gaseous Ti(OMe)4(OMe2)⁺ (doublet, cation of: (dimethyl ether)tetramethoxotitanium) was studied in ωB97X-D3(BJ), where its Hirshfeld charge on the Ti atom equals 0.62 e, its least positive Hirshfeld charge on one methoxo ligand equals -0.09 e, its most positive Hirshfeld charge on one methoxo ligand equals 0.27 e, its Hirshfeld charge on the dimethyl ether ligand equals 0.35 e, its Hirshfeld spin population on the Ti atom equals -0.01 and its lowest Hirshfeld spin population on one methoxo ligand equals 0.01.